Calculations on ordered CaZr0.5Ti0.5O3 [P4/mmm, #123] with PBEsol yield a lowest optical phonon at the zone centre (negative if imaginary) of -242.8 cm⁻¹.

With PBE, we obtain for SbFeO3 [R3m, #160] (-0.75% uniaxial strain along [0001]) a mean electron effective mass of 3.07 m_e.

Calculations on Ni2Cu3Al3 [C2/m] (+1.5% biaxial strain in the (010) plane) with r2SCAN+rVV10 yield a theoretical band gap of 0.0 eV.

With PET-OMAD-S (machine-learned potential), we obtain for palladium monosilicide [P2_13, #198] a formation energy of -0.5 eV/atom. Measurements on PdSi (Pnma) find a formation enthalpy of -57.7 kJ/mol (298 K).

Calculations on ordered MgGe0.5Si0.5N2 [Pc, #7] with mBJ yield a theoretical band gap of 4.8 eV.

With PBE+D3(BJ), we obtain for Bi2SbS3 [P3m1, #156] a density of 6.781 g/cm³, a mean distance to the nearest neighbour of 2.802 Å, a lattice constant a of 4.061 Å, a lattice constant c of 21.80 Å and a mean distance from the S site to its first shell of neighbours of 2.894 Å.

Calculations on AgNbS3 [R3] (R3 order with 75% unlike pairs) with PBEsol yield an energy relative to the R3c order of -18.11 meV/atom.

Calculations on Au2Cu2InSn [I4mm] (+2.25% shear strain between [110] and [001]) with r2SCAN yield a density of states within about 0.2 eV of the Fermi level of 0.289 states/eV per atom, an energy relative to the unstrained cell of 1.057 meV/atom and a shear stress of 0.838 GPa.

With MACE-MPA-0+D3(BJ) (machine-learned potential), we obtain for Y2GaAl3N6 [Cm] a bulk modulus of 151 GPa.

Calculations on FePtPdNi [P2/m, #10] (+4.5% uniaxial strain along [100]) with r2SCAN+rVV10 yield a net magnetic moment of 1.2 μB/atom.

With PBEsol, we obtain for ordered Sn0.0625Si0.4375Ge0.5 [Pm, #6] (+1% biaxial strain in the (100) plane) a lattice constant a of 6.831 Å, a lattice constant b of 4.007 Å, a lattice constant c of 13.28 Å, a density of 4.163 g/cm³, a mean distance to the nearest neighbour of 2.414 Å and a shortest distance from Si to its first shell of neighbours of 2.360 Å.

Calculations on lanthanum scandate [C2/m, #12] with PW91 (remark: doubtful: it includes the strain energy of another functional's geometry) yield a formation energy of -3.6 eV/atom.

With PBE, we obtain for γ-nickel a density of states within about 0.2 eV of the Fermi level of 1.673 states/eV per atom, a mean Fermi velocity of 2.845 10⁵ m/s, a spin polarisation near the Fermi level of -79.26 %, a shear modulus (Hill average) of 96.93 GPa, a Young's modulus (Hill average) of 250.1 GPa and an elastic constant C11 of 280.3 GPa. Experimentally, it has a shear modulus of 80 GPa, a Young's modulus of 215 GPa (99% Ni) and a C11 of 246.5 GPa (fcc).

Calculations on Ru5Cu2Al3 [P2/m, #10] (at 15 GPa) with PBEsol yield a longest distance from Ru to its first shell of neighbours of 2.922 Å and a change in volume of -5.613 %.

With r2SCAN, we obtain for yttrium(III) oxide [R-3c, #167] a theoretical band gap of 5.1 eV. Experiment gives Y2O3 (Ia-3) a band gap of 5.6 eV (approximate value).

Calculations on CdZrCSe [P3m1] (-1% uniaxial strain along [0001]) with HSE06 yield a theoretical smallest direct gap of 1.787 eV.